First-principles data

crystal; symmetry; case; theory; remark; result
W2C; P-31m; dissolved Sn, rich limits set by the pure elements or spontaneous vacancies, ignoring other compounds; RPBE on r²SCAN geometries; "the same calculation in r2SCAN missed its lab check; this route is in doubt"; "activation energy for W-vacancy-mediated diffusion at equilibrium under W-rich conditions, referenced to the most stable site 3.66 eV; equilibrium activation energy for diffusion by the W vacancy mechanism, relative to its most stable site (C-rich limit) 3.60 eV"
the reaction CHOH* → HCO* + H* on Ir(100); -; -; r²SCAN+rVV10//rev-vdW-DF2; the same calculation in rev-vdW-DF2 missed its lab check; forward activation barrier from the adsorbed reactant 0.54 eV
charge-compensated Zn-doped tetragonal Hf0.5Zr0.5O2 (P42/nmc) with Zn on 3.12% of cation sites and vacancies on 1.56% of O sites; -; epitaxially strained to the (001) plane of the polar phase at +2% biaxial strain, in its own lowest-energy orientation, single Zr16Hf15ZnO63 SQS; HSE06 on r²SCAN+rVV10 geometries; "the same calculation in r2SCAN+rVV10 missed its lab check; the tetragonal cell is distorted, and is tetragonal only on average"; energy relative to the polar o-phase (Pca2_1) film 35.1 meV per formula unit
monoclinic hafnium(IV) oxide; P2_1/c; Ta on the Hf site next to an interstitial H atom (Ta(Hf)–H(i)), lowest formation energy configuration for each q; HSE06; not checked against measurements; "V_rel (q = 0) -2.2 Å3; slope of the defect formation energy versus biaxial strain in the (001) plane (tensile positive) for charge state 0 -19 meV/%; strain derivative of the defect formation energy under uniaxial tension along [100], charge state 0 3 meV/%"
ordinary Si-Si bond close to the interface of SiO2 with Si0.75Ge0.25(001) coherently strained to Si; -; 1.6 Å into the Si0.75Ge0.25 from interface 1, total charge 0, reaction: Si-Si + H2S → Si-SH + H-Si; r²SCAN; "one path at one site in one model; an end point may not be fully relaxed; more than one step, with one saddle converged; not checked against measurements"; transition-state energy, E_TS, with the bare neutral site and H2S in the gas phase as the energy zero 2.80 eV
wurtzite aluminium nitride; -; Zr on the Al site next to an interstitial H atom (Zr(Al)–H(i)), charge -1, Cs symmetry, local vibrational mode: the 2nd highest of 3; RPBE at r²SCAN's lattice; -; harmonic vibrational frequency 1495 cm-1
TiSi (titanium monosilicide); Pnma; Zn on the Ti site (Zn(Ti)); r²SCAN; -; "net Bader charge of zinc 0.37 e; μ(Zn) 0 μ_B; Ω_rel 1.9 Å3; d_min(Zn-Si) 2.44 Å; d_min(Zn-Ti) 3.01 Å"
low-cristobalite SiO2(101) with 4.9 F per nm²; -; ligand transfer F* + Ga(NMe2)3 → NMe2* + GaF(NMe2)2, which hands NMe2 to a top Si atom (originally bonded to 3 O and 1 F), periodic surface cell, 1.63 nm² in area; r²SCAN+rVV10; "this method missed its lab check on barriers; a lower path may exist"; "ΔE‡ relative to the adsorbed state 0.39 eV; apparent activation barrier relative to the separated reactants -0.30 eV; transition-state energy relative to the adsorbed products 0.43 eV; overall energy barrier, desorption included (largest energy rise from any state to any later state) 0.69 eV"
missing oxygen atom in amorphous In-Ga-Zn oxide with In, Ga and Zn in the atomic ratio 2:1:1; -; per-site values, averaged; DD-PBE0; "a learned potential made the glass; not checked against measurements; some of its traps are shallow in r2SCAN, and may ionise in a larger cell"; charge-state transition level (+2/0) under the CBM 0.07 eV
second intermediate of Si–N bond scission in SiF3–N(CH3)2 (SiCN cluster model) by aqueous F⁻; -; "3 further explicit waters, etchant at 1 mol/L, associative path; at this point: adduct"; ωB97M-V/SMD//B3LYP-D4; -; "Si–N(leaving group) Wiberg bond index 0.58; IAO partial charge of the central Si 1.93 e; IAO-derived partial atomic charge on the N being displaced -0.66 e; Wiberg bond index (WBI) for the new Si-O bond 0.35"
BPSG (Si28B6P4O75 model, Si:B:P = 14:3:2); -; reaction B-O + HBr → B-Br + H-O of one molecule with one B-O bond, one 1.35 Å bond screened for low product energy, nearest neighbours 3 O for the attacked B and 1 B plus 1 Si for the leaving O, whose bond angle is 134°; PBE0-D3(BJ) on r²SCAN+rVV10 geometries; "the same calculation in r2SCAN+rVV10 missed its lab check on reaction energies; the glass is a bond-switching model; the attacked bond doesn't fully break"; E(product) − E(empty glass) − E(free molecule) -0.36 eV
rutile titanium(IV) oxide; P4_2/mnm; Ni on the Ti site (Ni(Ti)), total spin moment of 2 μB in the +2 charge state and 1 μB in the +1 charge state; HSE06; "the same atoms are lower as another defect; the spin is unsure; one charge is never the lowest (negative U); depends on the cell's size; the host also self-traps holes; from an extrapolated curve; such barriers missed their lab check, and real ones can be far lower"; "classical hole capture barrier at charge +1 from the configuration coordinate diagram 0.12 eV; Marcus-theory energy barrier to hole capture, initial charge +1 0.11 eV"